pristine (110) facet of In₀.₅Ga₀.₅As, recoil ejection of In from the surface, one run with a 9.646 eV kick on the In atom 0.71 Å under the highest atom, 3-fold In-As bonded to the surface, 50° from the outward normal at a random open azimuth, 1.46 nm² surface cell at 0 K by r²SCAN molecular dynamics (remark: may be off, as the trajectory didn't conserve energy well) -> normal kinetic energy of the In atom at 164.8 fs 2.06 eV, normal kinetic energy of the In atom at 193.19 fs 1.56 eV, normal kinetic energy of the In atom at 228.95 fs 1.02 eV, normal kinetic energy of the In atom at 269.92 fs 0.75 eV